DFT results

A Cl atom (bonded to Cu of the surface) of reacted SiHCl3 (split into Cl2HSi (on Cu and O) and Cl (on Cu)) on pristine Cu2O (111) facet (coverage = 0.81/nm2) was studied in r2SCAN+rVV10 (remark: another termination may be more stable; the surface is metastable, as it has a lower form; includes a rearrangement of the slab; other products may be lower), where its adsorbate–substrate bond distance d(Cl–Cu) equals 2.10 Å and its height above the topmost non-hydrogen atom of the adsorbate-free surface equals 1.3 Å.